First-principles data

a calculation of effective masses (r2SCAN on HSE06's structure, without spin-orbit coupling) run on LiSbS2 (Cc) finished: smallest principal effective mass of holes = 0.27 m₀, highest hole effective mass in any crystal direction = 0.57 m₀, separation ΔE between the top valence band and the next lower band at the hole band edge = 0.75 eV, smallest splitting between the lowest and next conduction bands near the conduction band minimum = 1.35 eV, closest approach in energy of the top valence band to the next lower band around the VBM = 0.62 eV, larger of mean me* and mean mh* at the r²SCAN level = 0.33 m₀
r2SCAN+D4 run on ordered Hf0.5Zr0.5NI (#25) finished: smallest principal effective mass of holes = 0.19 m₀, highest hole effective mass in any crystal direction = 1.87 m₀, separation ΔE between the top valence band and the next lower band at the hole band edge = 0.24 eV, average in-plane mh* = 0.34 m₀
a calculation of effective masses (r2SCAN on HSE06's structure, without spin-orbit coupling) run on Cs2PdAuCl5 (#123) finished: smallest principal effective mass of holes = 2.53 m₀, highest hole effective mass in any crystal direction = 4.29 m₀, separation ΔE between the top valence band and the next lower band at the hole band edge = 0.13 eV, smallest splitting between the lowest and next conduction bands near the conduction band minimum = 2.51 eV, closest approach in energy of the top valence band to the next lower band around the VBM = 0.00 eV, r2SCAN-calculated heaviest directional mass among electrons and holes = 4.29 m₀
a calculation of effective masses (r2SCAN on HSE06's structure, without spin-orbit coupling) run on BiMg2InO6 (#146) finished: smallest principal effective mass of holes = 3.53 m₀, highest hole effective mass in any crystal direction = 3.76 m₀, separation ΔE between the top valence band and the next lower band at the hole band edge = 0.20 eV, smallest splitting between the lowest and next conduction bands near the conduction band minimum = 4.11 eV, closest approach in energy of the top valence band to the next lower band around the VBM = 0.00 eV